Formula; System; Functional; Remark; Result
gas-phase reaction SbCl3(NH2Me) → SbCl3 + MeNH2; -; a collision-limit estimate on ωB97M(2)//PBE0-D3(BJ); not checked against measurements; "upper limit of log10 k∞ (k∞ in s⁻¹) at 200 °C 11.9; upper limit of log10 k∞ (k∞ in s⁻¹) at 300 °C 12.9"
gas-phase reaction [InF3]2 → 2 InF3; -; a collision-limit estimate on ωB97M(2)//PBE0-D3(BJ); not checked against measurements; "upper limit of log10 k∞ (k∞ in s⁻¹) at 200 °C -3.8; upper limit of log10 k∞ (k∞ in s⁻¹) at 300 °C 0.1; upper limit of log10 k∞ (k∞ in s⁻¹) at 400 °C 2.8"
the gas-phase reaction [Zn(NHtBu)2]2 → 2 Zn(NHtBu)2; -; a collision-limit estimate on ωB97M(2)//PBE0-D3(BJ); not checked against measurements; "upper limit of log10 k∞ (k∞ in s⁻¹) at 200 °C 3.6; upper limit of log10 k∞ (k∞ in s⁻¹) at 300 °C 6.7; upper limit of log10 k∞ (k∞ in s⁻¹) at 400 °C 8.9"
gas-phase reaction VO(NMe2)3 → VO(NMe2)2 + NMe2; -; a collision-limit estimate on r²SCAN-D4//PBE0-D3(BJ); not checked against measurements; "upper limit of log10 k∞ (k∞ in s⁻¹) at 200 °C -11.2; upper limit of log10 k∞ (k∞ in s⁻¹) at 300 °C -5.7; upper limit of log10 k∞ (k∞ in s⁻¹) at 400 °C -1.9"
the gas-phase reaction Mo(CO)5(OH2) → Mo(CO)4(OH2) + CO; -; a collision-limit estimate on CCSD(T)//PBE0-D3(BJ); not checked against measurements; "upper limit of log10 k∞ (k∞ in s⁻¹) at 200 °C 2.7; upper limit of log10 k∞ (k∞ in s⁻¹) at 300 °C 5.3; upper limit of log10 k∞ (k∞ in s⁻¹) at 400 °C 7.1"
gas-phase reaction Ru(iPr-fmd)3 → Ru(iPr-fmd)2 + iPr-fmd; iPr-fmd: N,N'-diisopropylformamidinato; a collision-limit estimate on ωB97M(2)//PBE0-D3(BJ); not checked against measurements; "upper limit of log10 k∞ (k∞ in s⁻¹) at 200 °C -11.3; upper limit of log10 k∞ (k∞ in s⁻¹) at 300 °C -5.5; upper limit of log10 k∞ (k∞ in s⁻¹) at 400 °C -1.4"
gas-phase reaction AlH2Br → AlHBr + H; -; a collision-limit estimate on CCSD(T)//PBE0-D3(BJ); not checked against measurements; "upper limit of log10 k∞ (k∞ in s⁻¹) at 200 °C -21.8; upper limit of log10 k∞ (k∞ in s⁻¹) at 300 °C -15.0; upper limit of log10 k∞ (k∞ in s⁻¹) at 400 °C -10.3"
gas-phase reaction SnCl4(NH3) → SnCl4 + NH3; -; a collision-limit estimate on r²SCAN-D4//PBE0-D3(BJ); not checked against measurements; "upper limit of log10 k∞ (k∞ in s⁻¹) at 200 °C 9.7; upper limit of log10 k∞ (k∞ in s⁻¹) at 300 °C 11.0; upper limit of log10 k∞ (k∞ in s⁻¹) at 400 °C 11.8"
gas-phase reaction BCl(NH2)2 → BCl(NH2) + NH2; -; a collision-limit estimate on ωB97M(2)//PBE0-D3(BJ); not checked against measurements; "upper limit of log10 k∞ (k∞ in s⁻¹) at 200 °C -41.1; upper limit of log10 k∞ (k∞ in s⁻¹) at 300 °C -30.7; upper limit of log10 k∞ (k∞ in s⁻¹) at 400 °C -23.4"
gas-phase reaction MoO2(NEtMe)2 → MoO2(NEtMe) + NEtMe; -; a collision-limit estimate on ωB97M(2)//PBE0-D3(BJ); not checked against measurements; "upper limit of log10 k∞ (k∞ in s⁻¹) at 200 °C -16.0; upper limit of log10 k∞ (k∞ in s⁻¹) at 300 °C -9.7; upper limit of log10 k∞ (k∞ in s⁻¹) at 400 °C -5.2"
gas-phase reaction Ga(OiPr) → Ga + OiPr; -; a collision-limit estimate on ωB97M(2)//PBE0-D3(BJ); not checked against measurements; "upper limit of log10 k∞ (k∞ in s⁻¹) at 200 °C -29.0; upper limit of log10 k∞ (k∞ in s⁻¹) at 300 °C -21.1; upper limit of log10 k∞ (k∞ in s⁻¹) at 400 °C -15.5"
gas-phase reaction [Mg(SiMe3)2]2 → 2 Mg(SiMe3)2; -; a collision-limit estimate on ωB97M-V//PBE0-D3(BJ); "not checked against measurements; at the collision or kT/h limit"; upper limit of log10 k∞ (k∞ in s⁻¹) at 400 °C 13.1
gas-phase reaction TeMeCl → TeMe + Cl; -; a collision-limit estimate on CCSD(T)//PBE0-D3(BJ); "not checked against measurements; spin-orbit coupling is treated only roughly"; "upper limit of log10 k∞ (k∞ in s⁻¹) at 200 °C -11.8; upper limit of log10 k∞ (k∞ in s⁻¹) at 300 °C -7.0; upper limit of log10 k∞ (k∞ in s⁻¹) at 400 °C -3.6"
gas-phase reaction SiF3(OMe) → SiF2(OMe) + F; -; a collision-limit estimate on ωB97M-V//PBE0-D3(BJ); not checked against measurements; "upper limit of log10 k∞ (k∞ in s⁻¹) at 200 °C -57.5; upper limit of log10 k∞ (k∞ in s⁻¹) at 300 °C -44.3; upper limit of log10 k∞ (k∞ in s⁻¹) at 400 °C -35.1"
gas-phase reaction B(OiPr)3 → B(OiPr)2 + OiPr; -; a collision-limit estimate on ωB97M-V//PBE0-D3(BJ); not checked against measurements; "upper limit of log10 k∞ (k∞ in s⁻¹) at 200 °C -42.2; upper limit of log10 k∞ (k∞ in s⁻¹) at 300 °C -31.1; upper limit of log10 k∞ (k∞ in s⁻¹) at 400 °C -23.3"
gas-phase reaction Ti(OMe)4(NMe3) → Ti(OMe)4 + NMe3; -; a collision-limit estimate on ωB97M-V//PBE0-D3(BJ); not checked against measurements; upper limit of log10 k∞ (k∞ in s⁻¹) at 200 °C 12.4